Simulation summary

Within MACE-MPA-0 (machine-learned potential), FeNiB2 in Amm2 (-1.5% biaxial strain in the (001) plane, other dimensions held) is found to have a strain energy per atom of 6.090 meV atom⁻¹ and an average in-plane stress (tensile positive) of -8.741 GPa.